Computed values

low-density amorphous InGaZnO<sub>4</sub> (5.24 g/cm³), O atom (bonded to 1 In, 1 Ga and 1 Zn; 2.51 Å from the defect) at interstitial H (charge -1; as a hydroxyl; nearest metals Ga at 2.6 Å, In at 2.7 Å, In at 2.7 Å, In at 2.9 Å and Zn at 3.0 Å) by LAK on r2SCAN geometries (remark: such values missed their lab check; a learned potential made the glass; metals trap two of the electrons, and in HSE06 such forms are almost never as stable as charge +1; includes a lasting rearrangement of the glass) => C_Q(¹⁷O) 3.95 MHz
α-cristobalite SiO2(101) with 4.9 NH2 per nm², reaction N-H* + InMe3 → N-InMe2* + CH4 (first ligand exchange), 1.63 nm² cell by rev-vdW-DF2//r2SCAN+rVV10 (remark: r2SCAN+rVV10 missed its lab check on barriers; the surface is metastable, as it has a lower form) => E<sub>a</sub> (from the adsorbed state) 1.26 eV, barrier height measured from the separated reactants 0.26 eV, ΔE‡_rev (adsorbed products → TS) 1.55 eV
Si(100)-(2×1), with one OH and one H on each dimer, and every OH on the same side of the row, C atom (in a molecule with no bond to the surface; bonded to 2 O and C) of intact adsorbed acetic acid, coverage 0.85 per nm² by HSE06 ΔSCF on r2SCAN+rVV10 geometries (remark: not checked against measurements; at best metastable, as a reacted form is lower; less sure, as electrons probably drifted into a level that the hole pulls down; a charge-transfer final state, so the main line may lie higher) => C 1s core-level shift (CLS) from the line of C with bonds to 2 O and to C in gas-phase AcOH -2.22 eV
intermetallic Ca<sub>5</sub>Ir in Pnma, orthorhombic, r²SCAN geometry, c < a < b setting by HSE => ballistic conductance per unit area across the (001) plane 0.269 ×10¹⁵ S/m², ballistic conductance per unit area across the (100) plane 0.268 ×10¹⁵ S/m², ballistic conductance per unit area across the (010) plane 0.263 ×10¹⁵ S/m², ballistic conductance per unit area across the (110) plane 0.264 ×10¹⁵ S/m², ballistic conductance per unit area across the (101) plane 0.256 ×10¹⁵ S/m², ballistic conductance per unit area across the (011) plane 0.270 ×10¹⁵ S/m²